With HSE, we obtain for a (130)-oriented BaYCuTe₃ surface (No. 63) (terminated by Cu over Ba, from the bulk band edges) an E_vac − E_CBM of 3.15 eV. With PBE0, we obtain for a Ba–Mg defect pair (Ba_Hf–Mg_Hf) in m-HfO₂ (remark: the host may rearrange around Ba_Hf–Mg_Hf(-2)) a metastable (2-/3-) defect level above the top of the valence band of 3.04 eV. With r²SCAN, we obtain for a neutral Ba vacancy defect in Ba₄Zr₃O₁₀ (No. 139) (4e site (0, 0, 0.3), under Ba-rich conditions) a variation of the total magnetic moment of 0.0 μB. Calculations on a (001)-oriented Zr₂ZnN surface (No. 63) (terminated by Zr₂ZnN over Zr₂ZnN) with r²SCAN yield a surface energy per unit area of 1.71 J m⁻². Calculations on a (101)-oriented Zn₂SnSiP₄ surface (No. 82) (terminated by P over Zn, from the bulk band edges) with HSE yield an E_vac − E_CBM of 3.60 eV. With r2SCAN with HSE06 band edges, we obtain for a La atom occupying a Sr lattice site in Sr₂Zr₃O₈ (No. 12) (remark: further charges may be stable) a zero-phonon line energy E_ZPL for capture of a hole by the defect with charge 0 of 4.86 eV, a Franck–Condon shift for hole capture at charge 0 of 0.89 eV, an avg. phonon energy (h⁺ capture at q = 0) of 65 meV, a lower bound on the Huang–Rhys factor S for hole capture in charge state 0 of 13.7, a classical barrier ΔE_b for non-radiative hole capture in the 0 charge state of 4.44 eV and an E_em (radiative h⁺ capture, initial charge 0) of 3.97 eV. With r²SCAN, we obtain for the (001) surface of Y3AgO6 (P-1) (ending in half a plane of Ag over O) an outward relaxation of surface Ag atoms relative to the slab center of -0.63 Å. With r2SCAN with HSE06 band edges, we obtain for a Ge vacancy defect in Mg₂SnGeN₄ (No. 31) a zero-phonon line energy E_ZPL for capture of a hole by the defect with charge +1 of 1.42 eV, a Franck–Condon shift for hole capture at charge +1 of 0.49 eV, an avg. phonon energy (h⁺ capture at q = +1) of 75 meV, a lower bound on the Huang–Rhys factor S for hole capture in charge state +1 of 6.6, a classical barrier ΔE_b for non-radiative hole capture in the +1 charge state of 0.44 eV and an E_em (radiative h⁺ capture, initial charge +1) of 0.93 eV. With r2SCAN+rVV10 with HSE06 band edges, we obtain for Pr on Cu's site in CuTiPSe5 (P-1) (site 2i at 0.04 0.35 0.37) (remark: further charges may be stable; 4f levels left out) a (2+/+) defect level above the top of the valence band of 0.18 eV and a (2+/+) defect level below the bottom of the conduction band of 0.76 eV. Calculations on a Li–P defect pair (Li_Ga–P_N) in wurtzite GaN with HSE (remark: Li_Ga–P_N(+2) can rearrange into a lower defect; Li_Ga–P_N can rearrange into a lower defect) yield a binding energy of the complex for (Li_Ga-P_N)²⁺ formed from Li_Ga⁺ + P_N⁺ (> 0 is attractive) of 4.25 eV. With r²SCAN, we obtain for a (100)-oriented Ca₂Pd₃GaSi₄ surface (No. 115) (terminated by CaPd₂Si₂ over CaPdGaSi₂ and, on the other side, terminated by CaPdGaSi₂ over CaPd₂Si₂) an average surface energy of 1.14 J m⁻² and a mean direction-averaged surface stress (tensile positive) of 1.9 N/m. Calculations on a (11-20)-oriented MoAl₅ surface (No. 182) (terminated by 3 Al over Mo₂Al₄) with r²SCAN yield an outward relaxation of surface Al atoms relative to the slab center of -0.03 Å.